Calculated properties

Zr6Ti4ZnAg (space group I4/mmm) by DFT (PBEsol) (remark: without LO-TO splitting) → maximum zone-center phonon frequency (no LO-TO splitting) 230 cm-1
Co$_{2}$In$_{2}$Ge (space group #164) by HSE06 hybrid DFT → calculated E$_{g}$ 0.00 eV